Simulation summary

[HSE06@PBE] aluminum arsenide AlAs, (101̄0)-oriented film, ca. 14 Å thick: ionization potential = 5.72 eV
[PBEsol] PtSSe, neutral selenium vacancy in a sheet, 36-atom supercell, referenced to the pure elements: formation energy = 1.82 eV
[PBE] NiHfO3 (R-3): length of lattice vector a = 5.341 angstrom, lattice constant c = 13.99 angstrom
[PBEsol] Ge₂SiN₄ (Cc), neutral germanium-on-silicon antisite, 28-atom supercell, referenced to the pure elements: formation energy = 2.32 eV
[WC] intermetallic KPb₂ (Fd3̄m) (remark: doubtful: it includes the strain energy of another functional's geometry): formation enthalpy = -0.17 eV per atom
[PBEsol] YAl2N3 (Cmc21), (110) surface, 15.0 Å film: surface formation energy = 1.73 J m⁻²
[PBE] chromium aluminum boride CrAlB₃ (Cm), (010)-oriented surface, thickness t = 7.3 Å (remark: doubtful): workfunction = 4.34 eV
[revTPSS] ordered MoS₁.₅Se₀.₅ (P3m1), neutral molybdenum vacancy (next to 6 S), 24 atoms per supercell: cell spin magnetic moment = 1.935 Bohr magnetons, highest spin moment of any atom = 0.254 Bohr magnetons
[PBEsol] MnP-type NiGe, (001)-oriented surface, thickness t = 5.7 Å: workfunction = 4.39 eV
[HSE06+D3(BJ)] CdHgSeTe (R3m), (11-20) surface, 8.9 Å film: E_vac − E_CBM = 4.18 eV
[r2SCANh] SnGeSiN₄ (Cc): calculated max. energy gap near EF = 2.850 eV, calculated energy of the lowest unoccupied state relative to the highest occupied state = 2.850 eV
[LDA] Mo2STe3 (P3m1), neutral Mo vacancy (next to 3 S and 3 Te), 24-atom cell, from the pure elements (remark: doubtful: it includes the strain energy of another functional's geometry): formation energy = 3.74 eV
[PBEsol] MgCd₅Se₅Te (Cm), cadmium-site zinc (site 2 of 5), site fraction 1/15: calculated max. energy gap near EF = 0.553 eV, calculated energy of the lowest unoccupied state relative to the highest occupied state = 0.553 eV
[PBE] IrRh4Al5 (P4/m), neutral Ir-on-Rh antisite, 30-atom cell (remark: doubtful): DOS within ~0.4 eV of EF = 0.269 states/eV per atom
[PBEsol] Sn (Cmce), (001)-oriented surface, thickness t = 6.5 Å: workfunction = 4.16 eV; vs lab value: Sn (I41/amd): work function 4.3 eV (clean surface)
[r2SCAN] ordered SrHf₀.₅Zr₀.₅O₃ (P4/mcc): cell volume per atom = 13.8 A^3/atom
[PBEsol] Si₃Ge₂Sn (P3m1), germanium-site phosphorus (next to 4 Si), (0001) biaxial strain ε∥ = +1% (ordered-cell indexing), 1 of 8 sublattice sites: length of lattice vector a = 4.066 angstrom, lattice constant c = 9.692 angstrom, avg. dopant–NN distance (4 neighbors) = 2.382 angstrom, relative change in mean atomic volume = -1.204 %
[PBEsol] C14 CaMg₂, calcium-site zirconium, site fraction 1/12: length of lattice vector a = 6.148 angstrom, lattice constant c = 9.896 angstrom, avg. dopant–NN distance (16 neighbors) = 3.536 angstrom, relative change in mean atomic volume = -2.270 %
[PET-OMat-S (machine-learned potential)] intermetallic MgLiBi (F4̄3m): cell volume per atom = 23.5 A^3/atom
[rVV10] NbSnS₃Se (Cm), atomically thin sheet, thickness 1 layer: formation enthalpy = -0.63 eV per atom
[PBEsol] AgCd (Pm-3m), (110) surface, 11.7 Å film: workfunction = 4.55 eV
[PBEsol] Pb2TeSe (P4/mmm) (remark: doubtful: the cell and its end members may not have kept one structure): E_mix (ref. PbSe and PbTe, both Fm3̄m) = 32.80 meV/atom
[revPBE+D3] ordered GaSe₀.₅S₀.₅ (P3m1), atomically thin sheet, thickness of 3 layers (remark: doubtful): E_vac − E_CBM = 4.14 eV
[LDA] SnPt₂S₃Se₃ (P3m1), neutral tin self-interstitial, 36-atom supercell, referenced to the pure elements (remark: doubtful: it includes the strain energy of another functional's geometry): formation energy = 0.28 eV